Calculations on Ag substituting for Cr in C11b Cr2Al (1 in 18) with HSE yield a density of states N(E) averaged over approximately E_F ± 0.4 eV of 0.420 states/eV per atom.

Calculations on ilmenite CdSnO3 (space group R-3) with DD-PBE0 yield a computed width of the largest electronic gap close to E_F of 3.315 eV and a computed E_LUMO − E_HOMO of 3.315 eV. In experiments on it, the band gap is 3.07 eV (ilmenite).

Calculations on the Co2Cu5(100) surface (space group C2/m, monoclinic) (8.2 Å film) with r²SCAN yield an electron work function of 4.6 eV.

Calculations on the KZn4P3(11-20) surface (space group R-3m, rhombohedral) (10.0 Å film) with sX-LDA yield a computed band gap of 1.2 eV.